CuK2Sb (Cmcm) ((001) plane strained biaxially by -2%) was studied in DFT-r2SCAN, where its average electron effective mass equals 0.45 m₀.

BiKO2 (R-3m) was studied in DFT-r2SCAN, where its average electron effective mass equals 0.37 m₀.

In the lab, GaAs0.75P0.25 (alloy, F-43m) shows an electron mass of 0.15 m_e (5.7e+18 carriers per cm³, 300 K, n-type, reflectivity and Faraday rotation). ordered GaAs0.75P0.25 (Cm) was studied in DFT (LDA), where its average electron effective mass equals 0.06 m₀.

Within DFT-PBE, ScInGa2O6 (R3) (at 6 GPa) is found to have an average electron effective mass of 0.31 m₀.

Within WC, Cs2In2Br3F3 (R3m) is found to have an average electron effective mass of 0.59 m₀.

Li8GeO6 (R-3) (-0.8% biaxial strain in the (0001) plane) was studied in GLLB-SC, where its average electron effective mass equals 0.74 m₀.

Within DFT-PBEsol, BaPb2Sn3O9 (P4/mmm) (+2% biaxial strain in the (001) plane) (remark: doubtful: the gap is so narrow that the bands may be inverted) is found to have an average electron effective mass of 0.16 m₀.

LiAg3H4F8 (R-3m) was studied in DFT (LDA), where its average electron effective mass equals 0.60 m₀.

WMo3Te8 (Imm2) was studied in rev-vdW-DF2 (remark: doubtful), where its average electron effective mass equals 0.48 m₀.

alpha-quartz GeO2 (P3221) (+1.5% biaxial strain in the (11-20) plane) was studied in DFT-PBE, where its average electron effective mass equals 0.43 m₀.

PbBi2SnO6 (R3) was studied in DFT (LDA) (remark: doubtful: the k-points may have missed a band edge, or a crossing of bands), where its average electron effective mass equals 0.86 m₀.

Within DFT-PBEsol, AlAs4Ga2In (Pm) is found to have an average electron effective mass of 0.04 m₀.